Simulation summary

CaMgIn (P4/nmm); DFT-PBEsol; formation enthalpy: -0.4 eV/atom
YSc$_{2}$In$_{2}$N$_{5}$ (Cm); DFT-r2SCAN; formation enthalpy: -1.2 eV/atom
PtAl$_{6}$Si$_{2}$ (P$\bar{6}$2m); rVV10; formation enthalpy: -0.2 eV/atom
Ba$_{3}$GeN (Pm$\bar{3}$m); PET-OMAD-S (machine-learned potential); formation enthalpy: -0.4 eV/atom
FeMo$_{2}$Mn (F$\bar{4}$3m); RPA@PBEsol (remark: doubtful: it includes the strain energy of another functional's geometry); formation enthalpy: 0.1 eV/atom
SrCaNiGa (R3m); optB86b-vdW (remark: doubtful: it includes the strain energy of another functional's geometry); formation enthalpy: -0.3 eV/atom
Ag2LiAsSe4 (I-4); optB88-vdW (remark: doubtful: it includes the strain energy of another functional's geometry); formation enthalpy: -0.3 eV/atom
CaLaZr$_{2}$O$_{6}$ (R32); SevenNet-l3i5 (machine-learned potential); formation enthalpy: -3.2 eV/atom